Calculated properties

Crystal; Space group; System; Theory; Remark; Isotropic ¹⁷⁷Hf hyperfine coupling a [MHz]; Axial ¹⁷⁷Hf hyperfine coupling b (A∥ = a + 2b) [MHz]
baddeleyite-type hafnia; -; complex of Ca on the Hf site and Nb on the Hf site (Ca_Hf–Nb_Hf), charge 0, spin 1/2, about C1 symmetry, nucleus: Hf with 7 O at 2.04 to 2.22 Å, 2.21 Å from the atom with the most spin; DD-PBE0 on HSE06 geometries; "this charge is never the stable one; the isotropic part lacks core polarization"; -14.9; -0.65
HZO; Pc; complex of Y on the Hf site and an interstitial H atom (Y_Hf–H_i), polar orthorhombic phase, Hf and Zr in alternate (001) planes, charge -1, spin 1/2, about C1 symmetry, nucleus: Hf with 7 O at 2.06 to 2.20 Å, 3.38 Å from the atom with the most spin; PBEsol on HSE06 geometries; "hardly checked against measurements for such a metal; this charge is never the stable one; the isotropic part lacks core polarization"; -3.97; 1.89